Calculated properties

According to r2SCAN with semicore states, an O atom (bonded to 3 Ga at 1.85 to 2.05 Å) in am-Ga2O3 (quenched sample no. 8, free of defects) (remark: such values missed their lab check; a learned potential made the glass) has a ¹⁷O quadrupole coupling constant (C_Q) of 6.14 MHz.

According to LAK on r2SCAN geometries, an O atom (bonded to 4 In; 3.20 Å from the defect) at interstitial H (charge +1; as a hydroxyl; nearest metals Ga at 2.6 Å, In at 2.7 Å, In at 2.8 Å, In at 2.8 Å and Ga at 3.1 Å) in amorphous In-Ga-O with In:Ga = 2:1 (remark: such values missed their lab check; a learned potential made the glass; the sign means little, as η is near 1) has a ¹⁷O quadrupole coupling constant (C_Q) of 2.35 MHz.

At the ωB97M-V//ωB97X-D3(BJ) level, the gas-phase dissociation CoCp(vtms)⁺ → CoCp + SiMe3(vinyl)⁺ (vtms: vinyltrimethylsilane) (remark: not checked against measurements; a ground state's spin is unsure) shows a reaction energy for dissociation at 0 K of 4.50 eV.

At the rev-vdW-DF2 level, CCHCC(O)CH2CH2CC* dissociation into CH2C(O)CCHC* and CH2CC* on Ir(100) shows a C–C separation in the transition state of the bond undergoing scission of 2.55 Å, an imaginary frequency of the transition state (magnitude, rigid slab) of 228 1/cm, a net Bader charge on the adsorbate in the activated complex of -1.21 e and a zero-point vibrational energy correction to the forward reaction barrier of -0.11 eV.

At the hybrid DFT (HSE06) level, a substitutional Br impurity at the Sb site in ordered AlSb0.75As0.25 (P-43m) (atomically ordered alloy) shows a Br–Al nearest-neighbour bond length for charge +2 of 2.82 Å, a bromine displacement from the lattice site in the +2 charge state of 0.01 Å, a Br–Al nearest-neighbour bond length for charge 0 of 2.49 Å and a bromine displacement from the lattice site in the 0 charge state of 0.98 Å.

At the r2SCAN+rVV10 with HSE06 band edges level, a substitutional As impurity at the Cd site in ordered Mg0.75Cd0.25Te (P-43m) (atomically ordered alloy, growth limit most favourable to defect formation, arsenic and cadmium chemical potentials of 0 and -0.94 eV, respectively, measured from the elements) (remark: an unsure finite-size correction; not checked against measurements) shows an E_form at the VBM (q = -3) of 9.63 eV.

At the r2SCAN on HSE06 geometries level, a Hf–Hf defect pair (Hf_Al–Hf_Al) in AlN (charge 0, spin 1, about Cs symmetry, nucleus: N with 3 Al at 1.84 to 1.88 Å and 1 Hf at 2.05 Å, 2.05 Å from the atom with the most spin, mean of 2 alike) (remark: the ground state is unsure; in a test radical the isotropic part was over 25% off the all-electron value) shows an isotropic ¹⁴N hfcc of 6.02 MHz and a nitrogen-14 anisotropic hyperfine parameter (A∥ − a)/2 of 1.07 MHz.

According to r2SCAN+rVV10, a gain peak (mostly the Ge-H stretch of GeH2 bonded to C and Si) in the infrared difference spectrum (after less before, reacting groups only, field normal to the surface, 20 cm-1 line width) of the step GeH3CH3(g) → GeH2CH3* + H* (at the two atoms of one dimer (bare Si and bare Si)) on clean Si(001)-(2×1) surface (cell area 2.4 nm²) (remark: the product may have lower forms) has a harmonic frequency of 2126 1/cm.

According to DFT (r2SCAN), an In atom (neighbours O at 2.07, 2.08 and 2.09 Å; H at 1.71 Å; nearest metal Zn at 3.05 Å; 1.71 Å from the defect) at an O vacancy holding one H (charge -1; as H on metal; the missing O was bonded to 3 In and 1 Ga; nearest metals Ga at 1.6 Å, In at 1.8 Å, In at 2.3 Å, In at 2.7 Å and In at 3.4 Å) in amorphous mixed oxide of indium, gallium and zinc in the atomic proportions 3:1:1 (remark: not checked against measurements; a learned potential made the glass; metals trap two of the electrons, and in HSE06 such forms are almost never as stable as charge +1; without the cell's charged background, about 0.2 eV higher per unit of positive charge; with the core hole its sign may differ) has an initial-state contribution to the In 1s binding energy shift from the average over In atoms in the defect-free film of 0.09 eV and a defect-induced initial-state shift in the In 1s binding energy of the same atom of -0.42 eV.

According to r2SCAN+rVV10//rev-vdW-DF2, RuCl2(CO)3(ads) on Zn-precovered Ru(0001) with an Zn areal density of 15.7 × 10^14 cm⁻² (surface cell area 1.59 nm²) (remark: the same calculation in rev-vdW-DF2 missed its lab check on clean surfaces; it may split as it lands) has a chemisorption or physisorption energy (negative if bound) of -2.68 eV.

At the r2SCAN with semicore states level, an O atom (bonded to 1 Ga and 3 Zn at 1.91 to 2.08 Å) in amorphous mixed oxide of indium, gallium and zinc in the atomic proportions 1:2:1 (quenched sample no. 5, free of defects) (remark: such values missed their lab check; a learned potential made the glass) shows a ¹⁷O quadrupole coupling constant (C_Q) of 1.34 MHz.

At the DD-r2SCAN level, a P–Mg defect pair (P_C–Mg_Si) in 4H-SiC (P6_3mc) (ground-state configuration in each charge state) (remark: the spin is unsure; not checked against measurements) shows a transition level ε(0/+) measured from the VBM of 0.66 eV, a rate of change with pressure of ET − EV for the (+1/0) level of 3 meV/GPa and a pressure coefficient of the energy separation from the (+1/0) level up to the CBM of 0 meV/GPa.